rev-vdW-DF2 gives Rh(CH2CHCH2)3 adsorbed on Rh(111) precovered with 1.9 CH2CHCH2 per nm² (1.57 nm² cell) a shortest bond from adsorbate Rh to surface Rh of 2.98 Å and a Rh-H bond length within the adsorbate of 1.84 Å.